{"compound": "CaIn2", "space_group": "P6_3/mmc, hexagonal", "system": "biaxially strained by +1.5% in the (10-10) plane, cell otherwise fixed", "method": "GGA-PBEsol", "density of electronic states g(E) within roughly 0.2 eV on either side of the Fermi level [states/eV per atom]": 0.176, "strain energy [meV per atom]": 3.513, "average in-plane normal stress (+ tensile, − compressive) [GPa]": 1.416}
{"compound": "La2MnAlO6", "space_group": "C2/m, monoclinic", "method": "revPBE", "density of electronic states g(E) within roughly 0.2 eV on either side of the Fermi level [states/eV per atom]": 0.134, "degree of spin polarisation around EF [%]": 100, "largest local magnetic moment (spin contribution) [μB]": 3.493}
{"compound": "NaPdIn", "space_group": "F-43m, cubic", "system": "under 1.5 GPa", "method": "MS2", "density of electronic states g(E) within roughly 0.2 eV on either side of the Fermi level [states/eV per atom]": 0.374, "average band velocity magnitude at EF [10⁵ m/s]": 8.638}
{"compound": "TiMoCN", "space_group": "P3m1", "system": "+0.5% uniaxial strain along [0001]", "method": "DFT-LDA", "density of electronic states g(E) within roughly 0.2 eV on either side of the Fermi level [states/eV per atom]": 0.889, "average band velocity magnitude at EF [10⁵ m/s]": 2.590}
{"compound": "rock-salt ZrN", "space_group": "Fm-3m", "method": "GGA-PBE", "density of electronic states g(E) within roughly 0.2 eV on either side of the Fermi level [states/eV per atom]": 0.328, "average band velocity magnitude at EF [10⁵ m/s]": 10.29}
{"compound": "TiSSe", "space_group": "P-6m2, hexagonal", "method": "r2SCAN+rVV10", "remark": "doubtful", "density of electronic states g(E) within roughly 0.2 eV on either side of the Fermi level [states/eV per atom]": 0.251}
{"compound": "Hf2Li", "space_group": "I4/mmm, tetragonal", "method": "DFT-LDA", "density of electronic states g(E) within roughly 0.2 eV on either side of the Fermi level [states/eV per atom]": 0.565, "average band velocity magnitude at EF [10⁵ m/s]": 4.246}
{"compound": "BeGeCTe", "space_group": "I2_12_12_1, orthorhombic", "system": "uniaxial strain ε = -1.6% along [100]", "method": "r²SCAN", "remark": "doubtful", "density of electronic states g(E) within roughly 0.2 eV on either side of the Fermi level [states/eV per atom]": 0.093}
{"compound": "TaRu2", "space_group": "Fd-3m, cubic", "method": "DFT-LDA", "density of electronic states g(E) within roughly 0.2 eV on either side of the Fermi level [states/eV per atom]": 1.168}
{"compound": "TiCo", "space_group": "P4/nmm", "method": "r2SCAN+rVV10", "density of electronic states g(E) within roughly 0.2 eV on either side of the Fermi level [states/eV per atom]": 0.629, "average band velocity magnitude at EF [10⁵ m/s]": 2.900, "degree of spin polarisation around EF [%]": -25.26, "largest local magnetic moment (spin contribution) [μB]": 1.702}
{"compound": "LaRhSi3", "space_group": "I4mm, tetragonal", "method": "rSCAN", "density of electronic states g(E) within roughly 0.2 eV on either side of the Fermi level [states/eV per atom]": 0.336}
{"compound": "CuZnS2", "space_group": "Pmc2_1, orthorhombic", "method": "GGA-PBEsol", "density of electronic states g(E) within roughly 0.2 eV on either side of the Fermi level [states/eV per atom]": 0.657}
{"compound": "SnSi2CGe2", "space_group": "P3m1, trigonal", "method": "DFT-LDA", "density of electronic states g(E) within roughly 0.2 eV on either side of the Fermi level [states/eV per atom]": 0.287}
{"compound": "CuAlGaSe4", "space_group": "I-4", "method": "r²SCAN", "density of electronic states g(E) within roughly 0.2 eV on either side of the Fermi level [states/eV per atom]": 0.780}
{"compound": "beta-V2N", "method": "GGA-PBE", "density of electronic states g(E) within roughly 0.2 eV on either side of the Fermi level [states/eV per atom]": 0.537}
{"compound": "Co2Ni2Cu", "space_group": "R-3m, rhombohedral", "system": "biaxially strained by -1.5% in the (0001) plane", "method": "GGA-PBEsol", "density of electronic states g(E) within roughly 0.2 eV on either side of the Fermi level [states/eV per atom]": 1.055, "degree of spin polarisation around EF [%]": -68.51, "largest local magnetic moment (spin contribution) [μB]": 1.591, "strain energy [meV per atom]": 7.301, "average in-plane normal stress (+ tensile, − compressive) [GPa]": -7.925}
{"compound": "GePbCSn", "space_group": "P3m1, trigonal", "method": "r²SCAN", "density of electronic states g(E) within roughly 0.2 eV on either side of the Fermi level [states/eV per atom]": 0.295}
{"compound": "HfWN2", "space_group": "P-6m2, hexagonal", "system": "under +2.25% shear between [0001] and [11-20]", "method": "r²SCAN", "density of electronic states g(E) within roughly 0.2 eV on either side of the Fermi level [states/eV per atom]": 0.117, "strain energy [meV per atom]": 3.352, "stress in shear [GPa]": 4.349}
{"compound": "MnHgPI", "space_group": "P3m1, trigonal", "method": "GGA-PBEsol", "remark": "doubtful", "density of electronic states g(E) within roughly 0.2 eV on either side of the Fermi level [states/eV per atom]": 0.288, "degree of spin polarisation around EF [%]": 47.82}
{"compound": "δ-Ni3Sb", "method": "LAK", "density of electronic states g(E) within roughly 0.2 eV on either side of the Fermi level [states/eV per atom]": 0.726}
{"compound": "Ti2PtSe2Te4", "space_group": "P3m1, trigonal", "system": "uniaxial strain ε = -3% along [11-20]", "method": "rev-vdW-DF2", "density of electronic states g(E) within roughly 0.2 eV on either side of the Fermi level [states/eV per atom]": 0.498, "strain energy [meV per atom]": 4.399, "uniaxial tensile stress (negative in compression) [GPa]": -1.944}
{"compound": "In4ISe2S", "space_group": "Cm, monoclinic", "method": "GGA-PBE", "density of electronic states g(E) within roughly 0.2 eV on either side of the Fermi level [states/eV per atom]": 0.511}
{"compound": "TaSnS4", "space_group": "P2/m, monoclinic", "method": "DFT-LDA", "density of electronic states g(E) within roughly 0.2 eV on either side of the Fermi level [states/eV per atom]": 0.410}
{"compound": "Hf3V2", "space_group": "P3m1, trigonal", "system": "in the Hf3Ta2 lattice", "method": "DFT-LDA", "density of electronic states g(E) within roughly 0.2 eV on either side of the Fermi level [states/eV per atom]": 1.860, "largest local magnetic moment (spin contribution) [μB]": 0.002}
{"compound": "TiTa2Nb2Ru5", "space_group": "P4/mmm, tetragonal", "system": "biaxially strained by -1.5% in the (001) plane", "method": "GGA-PBE", "density of electronic states g(E) within roughly 0.2 eV on either side of the Fermi level [states/eV per atom]": 0.881, "strain energy [meV per atom]": 8.283, "average in-plane normal stress (+ tensile, − compressive) [GPa]": -5.435}
{"compound": "Sr2NbZrO6", "space_group": "P4/mmm, tetragonal", "system": "under 15 GPa", "method": "GGA-PBEsol", "density of electronic states g(E) within roughly 0.2 eV on either side of the Fermi level [states/eV per atom]": 0.186}
{"compound": "anti-NiAs-type NbN", "method": "TPSS", "density of electronic states g(E) within roughly 0.2 eV on either side of the Fermi level [states/eV per atom]": 0.276, "average band velocity magnitude at EF [10⁵ m/s]": 4.466}
{"compound": "MnFeCo3Ni3", "space_group": "P-4m2", "system": "-3% biaxial strain in the (001) plane", "method": "GGA-PBEsol", "remark": "doubtful: two programs disagree under PBEsol", "density of electronic states g(E) within roughly 0.2 eV on either side of the Fermi level [states/eV per atom]": 1.240, "degree of spin polarisation around EF [%]": -5.89}
{"compound": "CoNiSi2", "space_group": "Pmn2_1, orthorhombic", "system": "biaxially strained by +1.5% in the (100) plane", "method": "GGA-PBEsol", "density of electronic states g(E) within roughly 0.2 eV on either side of the Fermi level [states/eV per atom]": 0.350, "strain energy [meV per atom]": 2.010, "average in-plane normal stress (+ tensile, − compressive) [GPa]": 1.778}
{"compound": "Ni2OSI2", "space_group": "Pmm2, orthorhombic", "system": "under +1.2% shear between [010] and [001]", "method": "rev-vdW-DF2", "density of electronic states g(E) within roughly 0.2 eV on either side of the Fermi level [states/eV per atom]": 0.554, "strain energy [meV per atom]": 0.026, "stress in shear [GPa]": 0.041}
{"compound": "CoAuCu", "space_group": "P3m1, trigonal", "system": "under 7.5 GPa", "method": "GGA-PBE", "density of electronic states g(E) within roughly 0.2 eV on either side of the Fermi level [states/eV per atom]": 0.897, "largest local magnetic moment (spin contribution) [μB]": 1.815}
{"compound": "BaY2CuO5", "space_group": "Immm, orthorhombic", "method": "LDA+U", "remark": "doubtful", "density of electronic states g(E) within roughly 0.2 eV on either side of the Fermi level [states/eV per atom]": 0.088}